Calculated properties

Formula; Symmetry; System; Functional; Remark; Result
hexagonal WSe2 (2H, P63/mmc) with 6.25% Br occupancy of the Se site (2.0×10²¹ Br atoms/cm³); -; bulk layered crystal, periodic array of neutral dopants, at the undoped r2SCAN+rVV10 lattice, no spin-orbit coupling; LAK on r2SCAN+rVV10 geometries; the same calculation in HSE06 missed its lab check; computed bandgap shift of the undoped host with the same number of added electrons and a uniform compensating background 0.000 eV
reaction RuCp2* → Ru(Cp)* + (Cp)* on Ru(10-15) precovered with 1.8 (Cp) per nm²; -; 1.69 nm² cell; harmonic transition-state theory on RPBE//rev-vdW-DF2; may be too fast, as any rise to the separated fragments isn't counted; log₁₀ of the reaction probability per gas-surface collision at 300 °C, without blocking by the layer -10.9
polar orthorhombic (Pca21) HfO2 with Ag on 6.25% of the cation sites and compensating vacancies on 4.69% of the O sites; -; stress-free, one quasi-random Hf30Ag2O61 cell, uniform polarization reversal through the tetragonal structure; DFT-LDA; "not checked against measurements; the tetragonal structure is no minimum here, so the path may pass by others"; "ferroelectric switching barrier 26.4 meV per formula unit; energy difference between the reversed and initial states at fixed dopant positions 12.4 meV per formula unit; ferroelectric polarization P_s along c, half of the total reversal 2P_s 42.0 μC cm⁻²"
amorphous mixed oxide of indium, gallium and zinc in the atomic proportions 1:4:1; -; "Ga atom (neighbours O at 1.89, 1.91, 1.99 and 2.06 Å; H at 1.58 Å; nearest metal In at 2.99 Å; 1.58 Å from the defect) at an O vacancy holding one H (charge -1; as H on metal; the missing O was bonded to 2 Ga; nearest metals Ga at 1.9 Å, Ga at 2.3 Å, Zn at 2.6 Å, Ga at 2.9 Å and Zn at 3.0 Å)"; r2SCAN meta-GGA; "not checked against measurements; a learned potential made the glass; metals trap two of the electrons, and in HSE06 such forms are almost never as stable as charge +1; without the cell's charged background, about 0.2 eV higher per unit of positive charge; with the core hole its sign may differ"; "initial-state gallium 1s core-electron binding energy minus its mean value in the film without defects 0.06 eV; Ga 1s binding energy shift in the initial-state approximation, relative to the same atom without the defect 0.19 eV"
diamond cubic silicon; -; substitutional silver, charge +1, spin 1, about Cs symmetry, nucleus: Si with 3 Si at 2.33 to 2.35 Å and 1 Ag at 2.49 Å, with the most spin; PBEsol on HSE06 geometries; "the ground state is unsure; the isotropic part lacks core polarization"; "²⁹Si isotropic hf coupling (A_xx + A_yy + A_zz)/3 -39.5 MHz; ²⁹Si dipolar hyperfine coupling T (A∥ = a_iso + 2T) -14.9 MHz"
H-precovered GaN(000-1); -; reaction InCH3(g) → InCH3* (adsorption of a growth species), H on three top atoms in four, 1.05 nm² cell; HSE06-D3(BJ)//r2SCAN+rVV10; not checked against measurements; adsorbate binding energy E_b (negative if bound) -1.38 eV
gas-phase abstraction Si(CH3)3(N(CH3)2) + Br → Si(CH3)3(N(CH2)(CH3)) + HBr; -; -; collision-limit rate theory on PBE0-D3(BJ)//ωB97X-D3(BJ); no saddle was found, and the real rate may be far lower; "log10 of an upper bound on the high-pressure-limit rate coefficient in cm³ molecule⁻¹ s⁻¹ at 100 °C -9.6; log10 of an upper bound on the high-pressure-limit rate coefficient in cm³ molecule⁻¹ s⁻¹ at 200 °C -9.5; log10 of an upper bound on the high-pressure-limit rate coefficient in cm³ molecule⁻¹ s⁻¹ at 300 °C -9.4; log10 of an upper bound on the high-pressure-limit rate coefficient in cm³ molecule⁻¹ s⁻¹ at 400 °C -9.4"
clean c-TaN(100) with a distorted structure; -; B atom (bonded to 3 Cl, and to N of the surface) of intact adsorbed BCl3, coverage 0.65 per nm²; r2SCAN on r2SCAN+rVV10 geometries; "the thin slab distorts; the surface is metastable, as it has a lower form; a bond of the surface opens"; "ground-state Bader charge of B 2.08 e; B Bader charge (core-hole state, incl. hole charge) 0.71 e; core-hole-induced increase in the adsorbate's Bader electron count (overestimates CT) 1.16"
niobium diboride; P6/mmm, hexagonal; vacancy-assisted tin migration, on Nb's site, paired with a vacancy of Nb; r2SCAN meta-GGA; "not checked against measurements; the ideal crystal is unstable in this method; activation energies built on it missed their lab check"; "migration barrier within the (001) plane 4.85 eV; upper bound on the barrier to 3D long-range migration, E_m 8.10 eV; maximum saddle-point energy of the dopant-moving jumps, with the lowest dopant–vacancy pair as zero 0.83 eV"
reaction IrCp(CO)2* + O* → Ir(cyclo[CCHCHCHCH])(CO)2* + OH* on Ir(100); -; -; harmonic transition-state theory on r2SCAN+rVV10//rev-vdW-DF2; "the same calculation in rev-vdW-DF2 missed its lab check on barriers; an adsorbate's ring lies on the surface, and has nearly left its metal"; "log10 of the forward reaction rate per site in s⁻¹ at unit coverages and 200 °C -0.2; log10 of the forward reaction rate per site in s⁻¹ at unit coverages and 300 °C 2.1; log10 of the forward reaction rate per site in s⁻¹ at unit coverages and 400 °C 3.7; log10 of the reverse rate constant in s⁻¹ at 300 °C, per site at unit coverages -4.8"
gaseous Sn(iPr)(NMe2)3; -; name: tris(dimethylamido)(isopropyl)tin; binary-encounter-Bethe (BEB) theory on G0W0 levels//ωB97X-D3(BJ); not checked against measurements; "total electron-impact ionization cross section at 50 eV 37.9 Å²; total electron-impact ionization cross section at 70 eV 39.8 Å²; total electron-impact ionization cross section at 100 eV 38.3 Å²; total electron-impact ionization cross section at 200 eV 30.0 Å²; total electron-impact ionization cross section at 500 eV 17.4 Å²; total electron-impact ionization cross section at 1000 eV 10.5 Å²"
free-standing wurtzite (P6_3mc) ZnO(10-10) slab with 6 cation layers; -; 2×1 cell, bare, doped with 1 Mg for Zn per 34 Å² cell, dopants in the second cation layer; LDA on r2SCAN+rVV10 geometries; the same calculation in r2SCAN+rVV10 missed its lab check; energy of segregation from the centre of the film (negative if favourable) 0.008 eV per Mg
β-gallium(III) oxide; -; silver on the gallium site, charge -1, spin 1/2, on the Ga site with 6 O at a mean 2.00 Å, about C1 symmetry; DD-PBE0 on HSE06 geometries; -; "total silver spin population 0.57 electrons; total gallium spin population 0.00 electrons; total oxygen spin population 0.43 electrons"
amorphous mixed oxide of indium, gallium and zinc in the atomic proportions 3:2:1; -; "O atom (bonded to 3 Ga; 2.48 Å from the defect) at interstitial H (charge -1; as a hydroxyl; nearest metals Ga at 2.3 Å, Ga at 2.6 Å, Zn at 2.6 Å, Ga at 2.7 Å and In at 2.9 Å)"; r2SCAN meta-GGA; "such values missed their lab check; a learned potential made the glass; it may ionize in a larger cell; metals trap two of the electrons, and in HSE06 such forms are almost never as stable as charge +1"; "¹⁷O QCC (C_Q) 5.48 MHz; asymmetry η_Q of the quadrupole coupling tensor 0.13"
diamond-cubic germanium; -; aluminum-sulfur pair (Al_{Ge}–S_{Ge}), net spin 0 μB at charge +1 and 1 μB at charge 0; r2SCAN meta-GGA; "depends on the cell's size; such values missed their lab check"; "emission linewidth at 0 K for electron capture by the +1 charge state 0.04 eV; photoluminescence linewidth at 0 K for recombination of a valence-band hole with the defect in charge state 0 0.05 eV"
inward diffusion of F at the Al-terminated θ-CuAl2(001) surface; -; the most weakly bound atom of an adsorbed layer of 5.5 F atoms/nm² (4 per cell), with the others left on the surface, from its most stable site on the surface to that up to 2.15 Å deep; BEEF-vdW on rescaled rev-vdW-DF2 geometries; "not checked against measurements; the saddle leads to a state with another adatom moved"; overall ΔE‡ (no ZPE correction) 1.89 eV